Simulation summary

At the DFT-r2SCAN level, a random alloy of Y0.667Sc5.333WO12 (R-3) shows a volume per atom of 11.6 Å³/atom.

According to r²SCAN+rVV10, a dilute Fe solute in Tb4Sb3 (I-43d) (remark: it replaces Sb; with a chemical potential of -2.51 eV for the replaced atom) has a solution enthalpy referenced to the pure solute element of 1.02 eV.

According to DFT-r2SCAN, the neutral Zn vacancy in Zn3MgS4 (#215) (under zinc-rich conditions) has a Δμ_tot of 0.0 μ_B.

According to r²SCAN+rVV10, PaCoTe2 (#160) has a Co-projected spin moment magnitude from a calculation with spin-orbit coupling of 0.57 μ_B and a Pa-projected spin moment magnitude from a calculation with spin-orbit coupling of 0.37 μ_B.